Simulation summary

the second intermediate in the aqueous cleavage of the Si-Sb bond of Si(OH)3-SbH2 (a cluster model of antimony-doped silicon) by OH⁻, 3 further explicit waters, etchant at 1 mol/L, associative path; at this point: with the bond broken and a new group on the center by B3LYP-D4/C-PCM => internuclear distance of the scissile Si–Sb bond to the leaving group 4.353 Å